Computed values

With HSE06, we obtain for a pair made of Al-site Hf and a missing Al atom in wurtzite aluminum nitride (P63mc) (charge -1, spin 1/2, about C1 symmetry, nucleus: N with 3 Al at 1.87 to 1.89 Å, with the most spin) an isotropic ¹⁴N hfcc of 29.2 MHz, a dipolar hyperfine coupling T of ¹⁴N (A∥ = A_iso + 2T) of 37.8 MHz, a quadrupolar coupling constant CQ for nitrogen-14 of 5.53 MHz, a η_EFG of 0.03, a N↑ − N↓ in the atom's Voronoi cell of 0.837 electrons and a s contribution to the site's PAW-sphere spin magnetisation of 0.021 electrons. Calculations on a pair made of Ga-site Sc and a missing Ga atom in wurtzite gallium nitride (charge -1, spin 1, about Cs symmetry, nucleus: N with 2 Ga at 1.85 Å and 1 Sc at 1.97 Å, 3.4 Å from the atom with the most spin) with HSE06 yield an isotropic ¹⁴N hfcc of 4.07 MHz, a dipolar hyperfine coupling T of ¹⁴N (A∥ = A_iso + 2T) of 1.81 MHz, a quadrupolar coupling constant CQ for nitrogen-14 of 1.81 MHz, a η_EFG of 0.80, a N↑ − N↓ in the atom's Voronoi cell of 0.075 electrons and a s contribution to the site's PAW-sphere spin magnetisation of 0.004 electrons.